Compound & Case & Functional & Remark & Result \\
\hline
the gas-phase reaction Ge(NEtMe)4 + H2O → Ge(NEtMe)3(OH) + HNEtMe & - & transition-state theory on ωB97M-V//PBE0-D3(BJ) & not checked against measurements; the barrier from the reactants' complex may be much higher & log10 of the rate per molecule in s⁻¹ under 100 Pa of the co-reactant (200 °C) -6.0; log10 of the rate per molecule in s⁻¹ under 100 Pa of the co-reactant (300 °C) -4.6; log10 of the rate per molecule in s⁻¹ under 100 Pa of the co-reactant (400 °C) -3.5 \\
gas-phase reaction MoO2(acac)2 + NH3 → MoO2(NH2)(acac) + Hacac & acac: acetylacetonato & transition-state theory on ωB97M-V & not checked against measurements; the saddle lies below the separated products; the barrier from the reactants' complex may be much higher & log10 of the rate per molecule in s⁻¹ under 100 Pa of the co-reactant (200 °C) -1.1; log10 of the rate per molecule in s⁻¹ under 100 Pa of the co-reactant (300 °C) -0.6; log10 of the rate per molecule in s⁻¹ under 100 Pa of the co-reactant (400 °C) -0.2 \\
the gas-phase reaction Bi(OiPr)3 + NH3 → Bi(NH2)(OiPr)2 + iPrOH & - & transition-state theory on PBE0-D3(BJ) & not checked against measurements; the saddle lies below the separated products; the barrier from the reactants' complex may be much higher & log10 of the rate per molecule in s⁻¹ under 100 Pa of the co-reactant (200 °C) -1.1; log10 of the rate per molecule in s⁻¹ under 100 Pa of the co-reactant (300 °C) -0.5; log10 of the rate per molecule in s⁻¹ under 100 Pa of the co-reactant (400 °C) 0.1 \\
gas-phase reaction Rh(Me-amd)(CO)2 + NH3 → Rh(NH2)(CO)2 + HMe-amd & Me-amd: N,N'-dimethylacetamidinato & transition-state theory on ωB97M-V//PBE0-D3(BJ) & not checked against measurements; the saddle lies below the separated products; the reactants first form a complex; the barrier from the reactants' complex may be much higher & log10 of the rate per molecule in s⁻¹ under 100 Pa of the co-reactant (200 °C) -6.0; log10 of the rate per molecule in s⁻¹ under 100 Pa of the co-reactant (300 °C) -3.4; log10 of the rate per molecule in s⁻¹ under 100 Pa of the co-reactant (400 °C) -1.5 \\
gas-phase reaction Ir(MeCp)(chd) + H2O → Ir(OH)(chd) + MeCpH & chd: 1,3-cyclohexadiene & transition-state theory on CCSD(T)//PBE0-D3(BJ) & not checked against measurements; the saddle lies below the separated products; the barrier from the reactants' complex may be much higher & log10 of the rate per molecule in s⁻¹ under 100 Pa of the co-reactant (200 °C) -16.4; log10 of the rate per molecule in s⁻¹ under 100 Pa of the co-reactant (300 °C) -13.2; log10 of the rate per molecule in s⁻¹ under 100 Pa of the co-reactant (400 °C) -10.9 \\
the gas-phase reaction RuF5 + SiH4 → RuHF4 + SiH3F & - & transition-state theory on ωB97M-V//PBE0-D3(BJ) & not checked against measurements; the reactants first form a complex; oxidative addition wasn't searched & log10 of the rate per molecule in s⁻¹ under 100 Pa of the co-reactant (400 °C) 6.3 \\
the gas-phase reaction SiHMe(OEt)2 + H2O → SiH(OH)(OEt)2 + CH4 & - & transition-state theory on ωB97M-V//PBE0-D3(BJ) & not checked against measurements; the barrier from the reactants' complex may be much higher & log10 of the rate per molecule in s⁻¹ under 100 Pa of the co-reactant (200 °C) -17.2; log10 of the rate per molecule in s⁻¹ under 100 Pa of the co-reactant (300 °C) -13.9; log10 of the rate per molecule in s⁻¹ under 100 Pa of the co-reactant (400 °C) -11.7 \\
gas-phase reaction SnF4 + H2O → SnF3(OH) + HF & - & transition-state theory on ωB97M-V//PBE0-D3(BJ) & not checked against measurements; the saddle lies below the separated products; the reactants first form a complex; the barrier from the reactants' complex may be much higher & log10 of the rate per molecule in s⁻¹ under 100 Pa of the co-reactant (200 °C) 3.4; log10 of the rate per molecule in s⁻¹ under 100 Pa of the co-reactant (300 °C) 3.4; log10 of the rate per molecule in s⁻¹ under 100 Pa of the co-reactant (400 °C) 3.3 \\